Calculated properties

MACE-MPA-0 (machine-learned potential) run on (110) AlCdCuMn surface (space group P4mm), 8.0 Å slab finished: surface energy = 1.15 J m⁻²
GGA-PBE run on ordered ZnGa0.5Al1.5O4 (space group R-3m), Mg-on-Zn substitution, 1 in every 4 substituted finished: cell parameter a = 5.809 Å, lattice parameter c = 14.40 Å, doped-site bond distance d_avg, averaged over the 4 nearest neighbours = 1.974 Å, atomic volume change ΔΩ/Ω_0 = -0.079 %